4H-SiC in P63mc, Mg on Si's site next to Si on C's site, 4H polytype, charge +3, spin 1/2, on the quasi-cubic site of C and the quasi-cubic site of Si, about Cs symmetry, nucleus: C with 4 Si at 1.91 to 1.93 Å and 1 Mg at 2.52 Å, 1.91 Å from the atom with the most spin, mean of 2 alike | r2SCAN on HSE06 geometries (remark: in a test radical the isotropic part was over 25% off the all-electron value) | ¹³C Fermi contact term a 21.0 MHz | anisotropic ¹³C HFC A_aniso (A∥ = A_iso + 2A_aniso) 3.45 MHz
H-passivated GaN(0001̄), reaction NH2(g) + H* → NH3(g) (abstraction by a radical) at a surface N atom, H-covered to 0.75 monolayer, 1.05 nm² periodic surface cell | r2SCAN+rVV10 | R(N-H) in the transition-state geometry, new bond 1.26 Å | d(N–H) at the TS (bond cleaved) 1.25 Å | lower bound on ν_imag at the transition state 1479 cm⁻¹
zinc-blende-structure ZnS(110), clean, etch step *Zn + *SH + HCl(g) → *Zn-Cl + H2S(g) (HCl turning SH into H2S; once the site has reacted with 1 HCl), 1.22 nm² slab cell | rev-vdW-DF2//r2SCAN+rVV10 (remark: not checked against measurements; a barrierless path may exist; the product is barely a minimum) | activation energy of the reverse reaction, measured from the adsorbed products 0.02 eV
CH3C(O)CHCCH2 adsorbed on Al/Ru-terminated RuAl(110) | r2SCAN+rVV10//rev-vdW-DF2 (remark: the same calculation in rev-vdW-DF2 missed its lab check; the slab's lower magnetic state isn't used) | E_ads (negative if bound) -3.69 eV | reaction energy to form it from the gases CH₄, H₂O and H₂ 4.42 eV
(0001) surface of α-quartz SiO₂ with 9.7 geminal silanols per nm², after 6.3 OH/nm² have been substituted by Cl, one impact of a neutral 25 eV Ar atom, impinging normally, impact parameters 1.52 Å (Cl, 0.7 Å above the top) and 1.33 Å (O, 2.2 Å below the top), slab 0 K | r2SCAN molecular dynamics (remark: not checked against measurements; one trajectory, not a mean) | KE of reflected Ar 1.70 eV | scattered Ar energy normalized to its incident energy 6.8 % | exit angle of the scattered Ar from the surface normal 3 ° | Ar scattering angle on reflection (0 = undeflected) 177 °
(CO)_S defect in isolated 1L 1T-HfS₂ | rev-vdW-DF2 (remark: one charge is never the lowest in HSE06 (negative U); such values missed their lab check) | (1+/2+) CTL above the VBM 0.59 eV | (1+/2+) CTL below the CBM 0.63 eV | defect level ε(+2/+1) with respect to the vacuum level -5.93 eV
initially bare tetragonal SrTiO3(001), TiO2-ended, after replacing 7.4 O per nm² by S, 1.21 nm² slab cell | r2SCAN+rVV10 (remark: a rebuilt layer, which a real surface needn't reach) | mean Bader charge before modification of surface Sr bonded to 1 S of the added atoms 1.62 e | mean Bader charge of surface Sr bonded to 1 added S, after modification 1.59 e | average initial length of the Sr–O back bonds left unbroken by the modification, for surface Sr atoms that bond to 1 added S 2.699 Å | mean Sr–O back-bond length after modification, intact back bonds of surface Sr bonded to 1 added S 2.693 Å
heavily doped GaAs (F-43m) with 3.12% substitution of Ga by Tl ([Tl] = 6.9×10²⁰ cm⁻³), periodic dopants in charge state q = 0, undoped lattice parameters from r2SCAN, w/o SOC | DFT-r2SCAN (remark: not checked against measurements) | change in VBM energy due to doping, with the host atom cores as reference 0.032 eV | spectral weight retained by the valence band edge 98 % | proportion of the VBM wavefunction residing on Tl 1.6 % | CBM shift upon doping, with host-core alignment -0.008 eV | unfolded spectral weight of the conduction band minimum 100 % | thallium character of the conduction band edge 1.8 %
Pca2₁ HfO₂ with 6.25% In on cation sites, compensated by vacancies on 1.56% of O sites, (001) film, 0% biaxial strain, Hf₃₀In₂O₆₃ SQS cell, homogeneous polarization switching with polar and spacer layers interchanged | r2SCAN+rVV10 (remark: this method missed its lab check; real films switch at far lower fields) | forward intrinsic coercive field (maximum-slope estimate from the switching path) 15.6 MV/cm | theoretical intrinsic coercivity from the steepest slope of the polarization-reversal path, backward 14.9 MV/cm
C in Fd-3m, Cr on C's site, in its lowest form at each charge | DFT-HSE06 | (1−/0) CTL above the VBM 4.11 eV | pressure derivative of the (0/-1) level position above the valence-band maximum 2 meV/GPa | d(E_C − E_T)/dp, 0/-1 level 4 meV/GPa
LaAlO₃ (amorphous), reaction Al-O + H2O → Al-OH + H-O of one molecule with one Al-O bond, single representative site, bond length 1.75 Å, nearest neighbors 4 O for the attacked Al and 2 Al and 2 La for the leaving O, whose other bonds lie at 85°, 121° and 126° to the breaking bond | rev-vdW-DF2 on r2SCAN+rVV10 geometries (remark: barely checked against measurements; a learned potential made the glass; other bonds change too; probably about 0.2 eV too low, to judge by coupled cluster on molecules; the search is unsure in glasses with a metal; includes the molecule's move from another atom, where it may react more easily) | ΔE‡ relative to the molecule's lowest minimum beside the bond 0.59 eV
RuCl4 adsorbed on Ru(0001) precovered with 5.9 Cl per nm², 1.02 nm² cell | optB88-vdW//rev-vdW-DF2 (remark: the same calculation in rev-vdW-DF2 missed its lab check on clean surfaces; an adsorbed state may be short-lived; it may split as it lands) | change in adsorption energy relative to the clean surface (positive = weaker binding) 3.06 eV